DFT results

formula; system; method; remark; initial-state In 1s binding-energy shift (relative to its element's mean in the defect-free film) [eV]; initial-state In 1s binding-energy shift (relative to the same atom without the defect) [eV]
amorphous In-Zn oxide (In:Zn = 5:1); "In atom (bonded to 5 O; 3.01 Å from the defect) at interstitial H (charge +1; as a hydroxyl; nearest metals Zn at 2.5 Å, In at 2.6 Å, In at 2.6 Å, In at 3.0 Å and Zn at 3.2 Å)"; r²SCAN; "not checked against measurements; a learned potential made the glass; without the cell's charged background, about 0.2 eV higher per unit of positive charge; with the core hole its sign may differ"; -0.08; 0.09